Simulation summary

formula	space group	method	result	experiment
WSe3	P-421m, tetragonal	DFT (PBE)	density 4.047 g/cm³; mean distance to the nearest neighbour 2.310 Å; lattice constant a 13.19 Å; lattice constant c 3.971 Å; mean distance from the Se site to its first shell of neighbours 2.861 Å	-
MoRe3O12	P4/mmm, tetragonal	DFT (PBE)	density 6.485 g/cm³; mean distance to the nearest neighbour 1.881 Å; lattice constant a 5.352 Å; lattice constant c 7.568 Å; mean distance from the Re site to its 5 nearest neighbours 1.883 Å	-
PdCo	R-3m, rhombohedral	DFT (PBE)	density 10.24 g/cm³; mean distance to the nearest neighbour 2.649 Å; lattice constant a 2.685 Å; lattice constant c 12.89 Å; mean distance from the Co site to its 12 nearest neighbours 2.667 Å	-
LiPtGe2	Pnnm, orthorhombic	DFT (PBEsol)	density 9.167 g/cm³; mean distance to the nearest neighbour 2.495 Å; lattice constant a 5.039 Å; lattice constant b 6.005 Å; lattice constant c 4.158 Å; mean distance from the Li site to its 8 nearest neighbours 2.540 Å	-
GaAlO3	R3c, rhombohedral	DFT (PBEsol)	density 5.264 g/cm³; mean distance to the nearest neighbour 1.886 Å; lattice constant a 4.893 Å; lattice constant c 13.21 Å; mean distance from the Al site to its 6 nearest neighbours 1.925 Å	-
ZnTe	P6422, hexagonal	DFT (PBEsol)	density 6.371 g/cm³; mean distance to the nearest neighbour 2.664 Å; lattice constant a 4.266 Å; lattice constant c 9.575 Å; mean distance from the Zn site to its 4 nearest neighbours 2.664 Å	ZnTe (F-43m): density = 5.636 g/cm³ (300 K)
Ga2TeSe	P63mc, hexagonal	r²SCAN+D3(BJ)	density 5.235 g/cm³; mean distance to the nearest neighbour 2.495 Å; lattice constant a 3.918 Å; lattice constant c 16.51 Å; mean distance from the Ga site to its 4 nearest neighbours 2.530 Å	-
NbZrCaPbO6	F-43m, cubic	DFT (PBE)	density 6.328 g/cm³; mean distance to the nearest neighbour 2.199 Å; lattice constant a 8.211 Å; mean distance from the Nb site to its 6 nearest neighbours 2.013 Å	-